DFT results

formula; space group; theory; cell volume per atom [Å³ per atom]
orthorhombic Sr2Cu3Ga intermetallic; Fmmm; r²SCAN; 23.2
Sr2CeMnO6; P21/c; r2SCAN+U; 13.4
C15 Laves phase BaRh2; -; r²SCAN; 20.2
tetragonal MgNi15Sn4 intermetallic; P4/mmm; r²SCAN; 12.4
U3B2C4; Immm; r²SCAN; 12.2
Fe3OF5; Cmmm; r2SCAN+U; 11.8
monoclinic BrH2O2Tm; P2_1/m; r2SCAN+rVV10; 12.1
rhombohedral AsCl12Pu7; R-3; r2SCAN+U; 33.3
tetragonal La2Pd5Cu2In intermetallic; P4/mbm; r²SCAN; 18.3
triclinic HLiMnO7P2; P-1; r2SCAN+U; 10.7
orthorhombic Sr3Pd4In4 intermetallic; Immm; r²SCAN; 23.9
AuSbOS; P21; r²SCAN; 24.0
Ti6Sn2C; P-3m1; r²SCAN; 16.5
orthorhombic gadolinium nickel germanide (GdNiGe2); Cmcm; r²SCAN; 17.8
monoclinic Cl5NNd2Pr2; C2/m; r2SCAN+rVV10; 25.0
orthorhombic Sc2Ni2Sn3 intermetallic; Cmcm; r²SCAN; 19.4